SiO2 on polar 4H-SiC surfaces, C atom (bonded to 4 Si at 1.85 to 1.90 Å; 3.4 Å from the defect's centre; 0.7 Å into the 4H-SiC from the interface at the C face (000-1) of 4H-SiC) at interstitial H (charge -1; 1.7 Å into the amorphous SiO2 from the interface at the C face (000-1) of 4H-SiC) in a stack by PBEsol ΔSCF on HSE06 geometries (remark: atoms' shifts narrowly missed their lab check; one small model of the interface; atoms move off their sites) => C 1s BE shift vs. the same atom without the defect -0.72 eV, C 1s core-level shift in the initial-state approximation, with respect to the same atom in the absence of the defect -0.75 eV, contribution of final-state screening to the carbon 1s XPS shift compared with the same atom without the defect 0.03 eV